{"compound": "hexagonal germanium oxide", "system": "substitutional F on the O site next to substitutional Y on the Ge site, charge +1, spin 1/2, about C1 symmetry, nucleus: Ge with 4 O at 1.71 to 1.77 Å, 4.03 Å from the atom with the most spin", "method": "DD-PBE0 on HSE06 geometries", "germanium-73 quadrupole coupling constant (QCC) [MHz]": 30.6, "atomic spin population (Voronoi partitioning) [electrons]": 0.000}
{"compound": "wurtzite aluminium nitride", "space_group": "#186", "system": "substitutional Ge on the Al site next to substitutional Hf on the Al site, charge +1, spin 1/2, about C1 symmetry, nucleus: Ge with 4 N at 1.91 to 1.94 Å, part of the defect and with the most spin", "method": "DD-PBE0 on HSE06 geometries", "remark": "this charge is never the stable one", "germanium-73 quadrupole coupling constant (QCC) [MHz]": 19.7, "atomic spin population (Voronoi partitioning) [electrons]": 0.228}